First-principles data

We ran r2SCAN shifted to the HSE06 gap+SOC on K5NaI6 (C2/m, no. 12) and found that its E_onset (direct absorption, α = 1/μm) is 4.66 eV, its theoretical energy difference ΔE (absorption onset minus band gap) is 0.05 eV, its E_onset (direct absorption, α = 10/μm) is 5.73 eV, its direct absorption coefficient at 589 nm is 0.00 per μm and its ideal solar cell efficiency for a 0.5 μm thick absorber with direct absorption only is 0.0 %.
When CsAlBP2O8(OH) (P21/c, no. 14) is calculated with r2SCAN shifted to the HSE06 gap, the E_onset (direct absorption, α = 1/μm) is 8.05 eV, the theoretical energy difference ΔE (absorption onset minus band gap) is 0.85 eV, the E_onset (direct absorption, α = 10/μm) is 9.44 eV, the direct absorption coefficient at 589 nm is 0.00 per μm and the ideal solar cell efficiency for a 0.5 μm thick absorber with direct absorption only is 0.0 %.